Formula  Space group  System  Method  Remark  Result
Nb3TiZr2N6  P3m1, #156  neutral V_Zr center (site 1 of 2), calculated in a cell of 48 atoms  r²SCAN  -  density of states N(E) averaged over approximately E_F ± 0.4 eV 0.361 states/eV per atom
(110)-oriented In3P2Sb surface  Cmc21, #36  8.4 Å thick film  LDA  -  calculated E_g (direct) 1.175 eV
Ga3AlIn6P10  Pm, #6  -  GGA-PBEsol  -  volume per atom 23.3 A^3/atom
(110)-oriented Co4Fe5 surface  I4/mmm, #139  11.9 Å thick film  GGA-PBEsol  -  nearest-neighbor distance averaged over all atoms 2.396 Å; film thickness measured between the outermost atomic centers 9.897 Å; minimum distance between any two atoms 2.339 Å
(010)-oriented CoTiAs surface  Pnma, #62  3.7 Å thick film  GGA-PBEsol  -  density of states N(E) averaged over approximately E_F ± 0.2 eV 1.113 states/eV per atom
MnCrIn2O6  P1, #1  neutral V_O center (site 2 of 6), calculated in a cell of 30 atoms  PBEsol+DMFT  -  largest persistent d-electron local moment in the paramagnet 4.729 Bohr magnetons; largest instantaneous d-shell magnetic moment 4.760 Bohr magnetons
Ni5Fe3  Cmmm, #65  -  LAK  -  magnetic moment per atom 1.54 μB per atom
Ga3V5  Fmmm, #69  -  HISS  -  density of states N(E) averaged over approximately E_F ± 0.4 eV 0.393 states/eV per atom
(100)-oriented SnZnSc surface  Pnma, #62  13.3 Å thick film  r²SCAN  -  workfunction 4.38 eV
RuPt8  I4/mmm  -  HSE  doubtful: it includes the strain energy of another functional's geometry  formation energy 0.02 eV atom⁻¹
(11-20)-oriented CsClF6 surface  R-3, #148  7.9 Å thick film  r²SCAN  -  E_vac − E_VBM 8.14 eV
Cu4Sc2Lu2O4SeS3  I4mm, #107  -  GGA-PBEsol  -  formation energy -1.96 eV atom⁻¹
(110)-oriented Pb3S2Br2 surface  C2/m, #12  8.0 Å thick film  sX-LDA  -  E_vac − E_VBM 6.10 eV
NbHfN2  Pbcm, #57  -  HSE  -  density of states N(E) averaged over approximately E_F ± 0.4 eV 0.231 states/eV per atom
MnTlSbI6  P312, #149  neutral Li_i center, supercell size: 27 atoms, reference: pure elements  MACE-MPA-0 (machine-learned potential)  -  E_f -1.59 eV
InTi3N  Cmmm, #65  As_N center, substitution level 1/6  r²SCAN  -  unit-cell parameter a 8.634 Å; b 11.69 Å; cell length c 3.174 Å; ⟨d⟩ from the doped site to its 6 NNs 2.391 Å; relative change in volume per atom 4.851 %
YHBrI  P-3m1  sheet, 2 layers  HSE06+D3  -  E_vac − E_VBM 6.81 eV
cubic perovskite strontium ferrate(IV)  -  Zr_Sr center, 12.5% Zr-doped  GGA-PBEsol  doubtful  spin polarization near E_F -38.15 %
Co2MnScC  P2/m, #10  neutral V_Co center, calculated in a cell of 30 atoms  HISS  -  density of states N(E) averaged over approximately E_F ± 0.4 eV 0.174 states/eV per atom; spin polarization near E_F 54.24 %; total magnetic moment per cell 33.42 Bohr magnetons; maximum site-projected spin moment 3.280 Bohr magnetons
Sn2Zn3SiO9  C2, #5  -  SevenNet-0+D3(BJ) (machine-learned potential)  -  formation energy -1.66 eV atom⁻¹
(100)-oriented gallium orthotantalate surface  C2/m, #12  12.0 Å thick film  HSE03  -  calculated E_g (direct) 3.195 eV
(010)-oriented GaInB2As4 surface  P1, #1  7.4 Å thick film  r2SCAN+rVV10  doubtful: it includes the strain energy of another functional's geometry  surface energy per unit area 0.73 J/m2
(100)-oriented AgPd2Ti2 surface  P4/mbm, #127  14.8 Å thick film  r2SCAN+D3(BJ)-ATM  -  surface energy per unit area 2.19 J/m2
Cr4V3  R-3, #148  Mn_Cr center (next to 8 Cr), substitution level 1/16  r2SCAN+rVV10  -  substitution energy -0.17 eV